Calculated properties

Calculations on trigonal ordered W0.5Mo0.5S1.5Se0.5 (P3m1) with GW (G0W0 from LDA) (remark: doubtful) yield a theoretical band gap of 1.1 eV.
Calculations on a sheet of SnGeS2Se2 with r2SCAN yield a lattice parameter a of 3.634 Å, a unit-cell parameter b of 6.297 Å, a mean nearest-neighbor separation of 2.518 Å, a distance between the outermost atomic planes of 3.167 Å, a minimum first-shell distance around Ge of 2.481 Å and a longest Ge–neighbour distance in the first coordination sphere of 2.551 Å.